formula; space group; observed; theory; result
Cs2NaAlF6; Fm-3m; -; r²SCAN; "volumetric mass density 4.49 g/cm^3; cohesion energy 4.56 eV/atom"
tetragonal β-Bi2O3; -; "density 9.14 g/cm³ (β, tetragonal); Bi2O3 (P21/c): cohesive energy 3.61 eV per atom (heats of formation)"; r2SCAN+rVV10; "volumetric mass density 9.25 g/cm^3; ΔE vs. competing phases 13 meV per atom; cohesion energy 4.06 eV/atom"